When an As substitutional in Al (space group Fm-3m, cubic) is calculated with LAK + defect scattering theory, the residual resistivity in the dilute limit is 2.22 μΩ cm per at.%. We ran HSE06 on the vacancy-C pair (V(N)–C(N)) in beta-Si3N4 (space group P6_3/m, hexagonal) (charge -1, spin 1/2, on the N site with 3 Si at a mean 1.73 Å and the N site with 3 Si at a mean 1.74 Å, about Cs symmetry, nucleus: N with 3 Si at 1.72 to 1.77 Å, 4.22 Å from the atom with the most spin, mean of 2 alike) and found that its isotropic ¹⁴N hyperfine coupling a is 8.55 MHz, its axial ¹⁴N hyperfine coupling b (A∥ = a + 2b) is 1.21 MHz, its quadrupole coupling eQVzz/h of ¹⁴N is -2.36 MHz, its field-gradient asymmetry η is 0.17, its net spin on the atom (in its Voronoi cell) is 0.025 electrons and its net s spin on the atom (in its PAW sphere) is 0.003 electrons. When aqueous F⁻ attack on cluster-modeled low-k organosilicate (SiF3-CH3) with Si-C bond rupture (extra explicit waters: 2, etchant: 1 M, mechanism: associative) is calculated with r²SCAN-D4/SMD//B3LYP-D4 (remark: this method missed its lab check), the Gibbs energy barrier at 25 °C (largest rise from the reactants or any minimum reached first) is 115.6 kJ/mol and the log10 of the Eyring rate per bond in s⁻¹ (25 °C, 1 mol/L of etchant) is -7.5. When a Zn atom (bonded to 4 O; 3.80 Å from the defect) at interstitial H (charge -1; as H on metal; nearest metals Zn at 1.7 Å, Zn at 1.8 Å, In at 2.6 Å, In at 2.9 Å and Ga at 3.0 Å) in a-InGaZnO (In:Ga:Zn = 5:1:6) is calculated with HSE06 on r²SCAN geometries (remark: such values missed their lab check; a learned potential made the glass; usually not the lowest form at this charge), the quadrupole coupling C_Q of ⁶⁷Zn is 18.6 MHz. We ran optB88-vdW//rev-vdW-DF2 on CH2CO adsorbed on W(110) (remark: the same calculation in rev-vdW-DF2 missed its lab check) and found that its adsorption energy (negative if bound) is -2.92 eV and its formation energy (against CH4(g), H2O(g) and H2(g)) is 0.86 eV. When the gas-phase dissociative electron attachment e⁻ + YCl2(SMe) → YCl(SMe)⁻ + Cl is calculated with ωB97M-V//ωB97X-D3(BJ) (remark: not checked against measurements), the thermochemical threshold energy at 0 K is 4.07 eV. When wurtzite GaN with Sc on 41.7% of the cation sites (stress-free, one quasi-random Ga28Sc20N48 cell) is calculated with r²SCAN+rVV10 (remark: not checked against measurements), the electromechanical coupling kt² is 13.9 %. We ran transition-state theory on HSE06-D3(BJ)//r²SCAN+rVV10 on the reaction O-[C3H9Si]* + Ti(NMe2)4 → O-Ti(NMe2)3* + [C3H9Si]NMe2 (Ti(NMe2)4 = tetrakis(dimethylamido)titanium) at a full inhibitor layer of (dimethylamino)trimethylsilane (bound by SiMe3(NMe2) + H* → SiC3H9* + C2H7N; 3.4 per nm²) on amorphous TiO2 with 4.1 OH/nm² (1.46 nm² slab cell, gas phase at 10 Pa) (remark: not checked against measurements; an unconfirmed saddle; one patch of a glass that a learned potential made; the separated products may be too high; with estimated vibrations) and found that its log10 of the net rate per site in s⁻¹, ignoring competing reactions (150 °C) is -29.2, its log10 of the net rate per site in s⁻¹, ignoring competing reactions (250 °C) is -25.0 and its log10 of the net rate per site in s⁻¹, ignoring competing reactions (350 °C) is -22.1. We ran r²SCAN on an O atom (bonded to 2 In and 1 Ga; 3.69 Å from the defect) at interstitial H (charge +1; as a hydroxyl; nearest metals Ga at 2.3 Å, Ga at 2.5 Å, Zn at 2.6 Å, In at 2.7 Å and Zn at 3.2 Å) in a-InGaZnO (In:Ga:Zn = 2:2:1) (remark: not checked against measurements; a learned potential made the glass; without the cell's charged background, about 0.2 eV higher per unit of positive charge; with the core hole its sign may differ) and found that its initial-state O 1s binding-energy shift (relative to its element's mean in the defect-free film) is -0.07 eV and its initial-state O 1s binding-energy shift (relative to the same atom without the defect) is 0.01 eV. When an isolated neutral Cd–La atom pair (energies in the center-of-mass system, classical scattering by the repulsive branch of the lowest state identified) is calculated with scalar-relativistic r²SCAN (remark: not checked against measurements), the momentum-transfer cross section (at 100 eV) is 5.59 Å², the momentum-transfer cross section (at 300 eV) is 3.57 Å², the momentum-transfer cross section (at 1000 eV) is 2.06 Å² and the momentum-transfer cross section (at 3000 eV) is 1.11 Å². We ran optB88-vdW//rev-vdW-DF2 on the reaction Me-amd* → CH3NC(CH3)NCH2* + H* on Ni(111) (Me-amd: N,N'-dimethylacetamidinate) (remark: not checked against measurements) and found that its reaction energy (each species adsorbed separately) is -0.12 eV. We ran r²SCAN with half a core hole on an O atom (neighbours In at 2.01 Å (which has 5 O), In at 2.08 Å (6 O), In at 2.16 Å (5 O); 2.69 Å from the defect) at an O vacancy (charge +2; the missing O was bonded to 2 In and 2 Zn; nearest metals Zn at 2.2 Å, In at 2.4 Å, In at 2.5 Å, Zn at 2.7 Å and Ga at 3.4 Å) in a-InGaZnO (In:Ga:Zn = 3:1:1) (broadened by 1 eV, energy scale aligned to the experimental peak of ZnO) (remark: not checked against measurements; a learned potential made the glass) and found that its peak cross-section of the O K-edge absorption (1st of 4 peaks) is 0.84 Mb, its peak cross-section of the O K-edge absorption (2nd of 4 peaks) is 0.98 Mb, its peak cross-section of the O K-edge absorption (3rd of 4 peaks) is 0.72 Mb and its peak cross-section of the O K-edge absorption (4th of 4 peaks) is 0.44 Mb. We ran LC-ωPBE-D3(BJ)/SMD//B3LYP-D4 on Si nitride Si-N bond cleavage by HF2⁻ (Si(NHSiH3)(NH2)2-NH2 cluster, aqueous phase) (3 additional explicit H₂O, etchant at 1 mol L⁻¹, alternative pathway (associative) rather than the lowest found) (remark: this method missed its lab check; ωB97M-V's Si-N barriers are far below those from measured etch rates) and found that its Gibbs energy barrier at 25 °C (largest rise from the reactants or any minimum reached first) is 35.0 kJ/mol. When the gas-phase reaction NbI5 → NbI4 + I is calculated with PBE0-D3(BJ), the Nb-I distance to the leaving ligand in the reactant is 2.694 Å, the total Wiberg-Mayer bond order to the leaving ligand is 1.02, the relaxed force constant of the bond that breaks is 126 N/m, the Bader charge on the leaving ligand in the reactant is -0.38 e and the electronic dissociation energy to unrelaxed fragments is 228 kJ/mol. We ran ωB97M-V//r²SCAN+rVV10 on the reaction O-H* + Hf(MeCp)2Me(OMe) → O-Hf(MeCp)2Me* + MeOH (Hf(MeCp)2Me(OMe) = methoxo(methyl)bis(methylcyclopentadienyl)hafnium) at a full inhibitor layer of aniline (bound by aniline + OH* → C6H6N* + H2O; 4.2 per nm²) on amorphous HfO2 with 6.7 OH/nm² (1.19 nm² periodic slab model) (remark: not checked against measurements; a surface atom is drawn up, over an unknown barrier; from a constrained structure, not a true saddle; one patch of a glass that a learned potential made) and found that its transition-state energy (relative to the separated reactants) is 3.01 eV, its activation barrier (from the adsorbed state) is 3.95 eV and its shift of the transition-state energy by the inhibitor (inhibited less uninhibited surface, each at its best site) is 3.76 eV. When a shorted capacitor of polar (Pca21) Hf0.5Zr0.5O2 (001) between Ti-ended TiN(111) electrodes (8 cation planes thick, ordered alloy, rock-salt TiN strained to fit the film, abrupt single-domain model, polarization counted from cubic fluorite, with 1/2 N added for each outermost cation at its top interface) is calculated with PBEsol on r²SCAN+rVV10 geometries (remark: not checked against measurements; a band edge is near the Fermi level in r2SCAN+rVV10, so carriers may spill into the film), the difference between the polarities in the two interfaces' mean electron barrier (polarized up minus down) is -0.20 eV. When the reaction RuCp2 → C10H9Ru* + H* (by C-H scission; RuCp2 = bis(cyclopentadienyl)ruthenium) at a full inhibitor layer of acetylacetone (enol) (bound by Hacac → C5H7O2* + ½ H2; 2.7 per nm²), less one molecule per cell, on bare Cu(111) slab (1.48 nm² slab cell, gas phase at 10 Pa) is calculated with transition-state theory on r²SCAN+rVV10 (remark: not checked against measurements; assumes that the H is carried off; the inhibitors move aside, over an unknown barrier; with estimated vibrations), the log10 of the net rate per site in s⁻¹, ignoring competing reactions (150 °C) is -2.7, the log10 of the net rate per site in s⁻¹, ignoring competing reactions (250 °C) is -2.2 and the log10 of the net rate per site in s⁻¹, ignoring competing reactions (350 °C) is -1.7. When a Ru atom (in C8H10O2Ru; bonded to 6 C, and to 2 Mo of the surface) of reacted tricarbonyl(2,3-dimethylbutadiene)ruthenium (split into C8H10O2Ru (on Mo) and CO (on Mo)) on Mo(110) (clean surface) (surface coverage 0.89 nm⁻²) is calculated with r²SCAN on r²SCAN+rVV10 geometries (remark: other products may be lower), the Bader charge of Ru (ground state) is 0.37 e, the Bader charge of Ru (with the core hole, counting its charge) is 0.02 e and the adsorbate's gain of Bader electrons with the core hole (which overstates the charge transfer) is 0.99. When the IrSi(011) slab with one I atom substituted at the Ir site 3.5 Å below its Si-terminated surface (indexed with b < a < c) is calculated with BEEF-vdW on rescaled rev-vdW-DF2 geometries (remark: the same calculation in rev-vdW-DF2 missed its lab check on pure metals; a whole plane shifted sideways, so it may depend on the slab's size; metastable, as a structure with a displaced host atom lies lower), the substitution energy (I taken from gaseous HI minus ½ H2, Ir returned to solid Ir) is 4.77 eV. We ran rev-vdW-DF2 on the band of the Ga-H stretch of GaH bonded to three N (9 modes per cell) on GaN(0001), with H on three in four of the top Ga atoms (slab model with a cell area of 1.0 nm²) (remark: not checked against measurements; the slab has an unscreened polarization field) and found that its infrared intensity (per cell, field normal to the surface) is 230 km/mol. We ran r²SCAN on wurtzite ZnO (stress-free) and found that its lattice constant a is 3.236 Å and its lattice constant c is 5.213 Å. When an O atom (bonded to 3 In; 3.06 Å from the defect) at an O vacancy (charge 0; the missing O was bonded to 1 In, 1 Ga and 2 Zn; nearest metals Ga at 1.6 Å, In at 1.7 Å, Zn at 2.4 Å, Zn at 2.5 Å and Zn at 3.5 Å) in a-InGaZnO (In:Ga:Zn = 4:1:1) is calculated with r²SCAN (remark: such values missed their lab check; a learned potential made the glass), the quadrupole coupling C_Q of ¹⁷O is 5.50 MHz and the field-gradient asymmetry η is 0.14. We ran PBE0-D3(BJ)//ωB97X-D3(BJ) on the gas-phase oxidative addition of NH3 to Rh(acac) giving RhH(acac)(NH2) (acac: acetylacetonate) (remark: the same calculation in ωB97M-V missed its lab check on activation energies; a ground state's spin is unsure) and found that its activation enthalpy at 298 K (from separated reactants, triplet path) is 4.8 kJ/mol. We ran r²SCAN+rVV10 on the reaction O-H* + SiH3Cl → O-SiH2Cl* + H2 on amorphous SiO2 with 4.1 OH per nm² (1.45 nm² cell) (remark: this method missed its lab check on barriers; one patch of a glass that a learned potential made; the slab has a lower form) and found that its activation barrier (from the adsorbed state) is 1.15 eV and its transition-state energy (relative to the separated reactants) is 0.61 eV. When N on O's site near the interface of amorphous Al2O3 on bixbyite In2O3(001) (7.2 Å into the bixbyite In2O3 from interface 1) is calculated with r²SCAN (remark: one site in one model; includes a wider rearrangement of the stack; the same calculation in HSE06 missed its lab check), the transition level above valence band of bixbyite In2O3 (+3/+2) is 0.32 eV. When Re at the Si position in 4H-SiC (quasi-cubic Si site, spin moment 2 μB in charge state +1 and 1 μB in charge state 0) is calculated with DD-r²SCAN (remark: such values missed their lab check), the vertical emission energy if radiative (electron capture at charge +1) is 1.06 eV, the vertical photoionization energy (electron release from charge 0) is 1.62 eV, the vertical emission energy if radiative (hole capture at charge 0) is 1.88 eV and the vertical photoionization energy (hole release from charge +1) is 2.44 eV. We ran ωB97M-V//ωB97X-D3(BJ) on the gas-phase dissociation InMeF⁺ → InF + CH3⁺ (remark: not checked against measurements) and found that its dissociation energy at 0 K is 3.09 eV. We ran optB88-vdW//rev-vdW-DF2 on the reaction H2* + Cl* → HCl* + H* on Al/Ni-terminated NiAl(110) precovered with 8.5 Cl per nm² (0.94 nm² cell) (remark: the same calculation in rev-vdW-DF2 missed its lab check on clean surfaces' barriers; the barrier may be too high, as the path starts above the reactants' lowest state; the layer rearranges into a higher form than its reference, and a lower one may exist) and found that its activation barrier from the separately adsorbed reactants is 1.30 eV, its reverse activation barrier from the separately adsorbed products is 0.89 eV and its energy of the transition state less that on the clean surface, both relative to the gas is 1.18 eV. We ran PBE0-D3(BJ)//ωB97X-D3(BJ) on the dissociative attachment of a free electron to SnHBr3 (gas phase, products SnHBr2⁻ and Br) (remark: not checked against measurements) and found that its thermochemical threshold energy at 0 K is -0.08 eV. When the Si-terminated TaSi2(10-12) slab with C substituted at one Si site 1.9 Å below the surface (carbon relaxes away from the ideal site) is calculated with rev-vdW-DF2 (remark: this method missed its lab check on pure metals), the substitution energy (C taken from gaseous CH4 minus 2 H2, Si returned to solid Si) is 3.09 eV and the segregation energy (from the like site 4.2 Å deep, negative if this site is favored) is -1.00 eV. We ran r²SCAN-D4//ωB97X-D3(BJ) on the gas-phase reaction CH3C(O)OH + cyclo[NHSiH2NHSiH2] → CH3C(O)OSiH2NHSiH2NH2 (second reactant: a molecular model of a silazane ring of two Si; surface modeled: silicon nitride) (remark: not checked against measurements; a structure keeps a stray imaginary mode) and found that its activation enthalpy at 298 K (from separated reactants, singlet path) is -40.3 kJ/mol. When H at an interstitial site in 2H-WS2 is calculated with DD-RSH-CAM (remark: a charge may not be stable; not checked against measurements), the transition level above valence band (+1/0) is 1.02 eV, the transition level below conduction band (+1/0) is 0.60 eV, the transition level above valence band (0/-1) is 1.18 eV and the transition level below conduction band (0/-1) is 0.44 eV.